Formula	Symmetry	Case	Functional	Result
Ruddlesden–Popper Cs2SnI2Cl2	I4/mmm	(116) surface	r2SCAN+rVV10	E_surf 0.20 J/m²
Hf5N5Sc	C2/m	-	r2SCAN meta-GGA	mass per unit volume 12.12 g/cm3; energy relative to competing phases 32 meV/atom; E_coh 7.25 eV per atom; DOS at EF 0.34 per eV per atom
Ba4OZn2	P4/mmm	-	r2SCAN meta-GGA	modulus of rigidity (G) 15 GPa; elastic modulus 36 GPa
F30In4Li2NaRh5	P-3	(0001) surface plane	r2SCAN meta-GGA	ionisation energy 5.22 eV